TiNb₂C₃ [C2/m] | anisotropic Eliashberg theory in r2SCAN | anisotropic Migdal–Eliashberg critical temperature Tc calculated with r²SCAN 8.2 K
hexagonal VB₂ | anisotropic Eliashberg theory in r2SCAN | anisotropic Migdal–Eliashberg critical temperature Tc calculated with r²SCAN 0.4 K
Ba3Sn2N2 [P21/m] | anisotropic Eliashberg theory in r2SCAN | anisotropic Migdal–Eliashberg critical temperature Tc calculated with r²SCAN 0.0 K
LaNbSi3 [P63/mmc] | anisotropic Eliashberg theory in r2SCAN | anisotropic Migdal–Eliashberg critical temperature Tc calculated with r²SCAN 6.6 K
Hf2GaSb3 [P-4m2] | anisotropic Eliashberg theory in r2SCAN | anisotropic Migdal–Eliashberg critical temperature Tc calculated with r²SCAN 0.5 K
BaTh₃As₄ [R-3m] | anisotropic Eliashberg theory in r2SCAN | anisotropic Migdal–Eliashberg critical temperature Tc calculated with r²SCAN 0.0 K
DyIr₂Si₂ [P4/nmm] | anisotropic Eliashberg theory in r2SCAN | anisotropic Migdal–Eliashberg critical temperature Tc calculated with r²SCAN 2.1 K
IrTe₂ [P-3m1] | anisotropic Eliashberg theory in r2SCAN | anisotropic Migdal–Eliashberg critical temperature Tc calculated with r²SCAN 5.3 K
Zr₈C₂N₃ [C2/m] | anisotropic Eliashberg theory in r2SCAN | anisotropic Migdal–Eliashberg critical temperature Tc calculated with r²SCAN 1.4 K
La₂PtGe [Amm2] | anisotropic Eliashberg theory in r2SCAN | anisotropic Migdal–Eliashberg critical temperature Tc calculated with r²SCAN 0.0 K
HfZr3N4 [R-3m] | anisotropic Eliashberg theory in r2SCAN | anisotropic Migdal–Eliashberg critical temperature Tc calculated with r²SCAN 13.4 K
Ta₄C₃ [R3m] | anisotropic Eliashberg theory in r2SCAN | anisotropic Migdal–Eliashberg critical temperature Tc calculated with r²SCAN 0.0 K